Simulation summary

crystal & symmetry & case & functional & remark & result \\
\hline
YScCO & P63mc & - & MACE-MPA-0+D3(BJ) (machine-learned potential) & - & minimum optical phonon frequency ω_min at the Γ point (imaginary modes negative) 61.38 cm⁻¹ \\
B19 WIr & Pmma & -0.75% biaxial strain in the (010) plane & r2SCAN & - & density of states within about 0.2 eV of the Fermi energy 0.581 states/eV per atom; average electron speed at the Fermi level 6.095 10⁵ m/s; ΔE vs. the undeformed cell 4.029 meV atom⁻¹; average in-plane stress (tensile positive) -6.016 GPa \\
Cu2TeI6 & R-3 & - & vdW-DF2 & - & CBM effective mass 0.37 m0 \\
intermetallic Cr2IrAu5 & I4/mmm & - & WC & - & density of states within about 0.2 eV of the Fermi energy 0.668 states/eV per atom; degree of spin polarisation around EF 71.45 %; highest spin moment of any atom 3.516 Bohr magnetons \\
tungsten niobium carbide (W3NbC4) & Amm2 & - & HSE06 & - & calculated band gap 0.00 eV \\
YAsO3 & R3m & - & HSE06 & - & volume 17.4 Å^3/atom \\
intermetallic Fe4GaZn & P-1 & - & PBEsol & - & volume 11.7 Å^3/atom \\
MgPb4S4Se & R-3m & - & OFR2 & - & volume 24.6 Å^3/atom \\
silver indium gallium selenide (Ag2InGaSe4) & I-4 & - & PBEsol & without LO-TO splitting & maximum zone-center phonon frequency (no LO-TO splitting) 232 cm⁻¹ \\
rubidium potassium sodium fluoride (Rb2KNa3F6) & C2 & - & PBEsol & - & highest Γ-point phonon frequency of the simulation cell 356.8 cm⁻¹ \\
half-Heusler IrNbGe & - & +1.5% [111] uniaxial strain & AM05+SOC & - & calculated Eg^dir 1.020 eV \\
BaCsN3O6 & R3 & in the unit cell of CsCaN3O6 & PBEsol & - & static relative permittivity 6.7 \\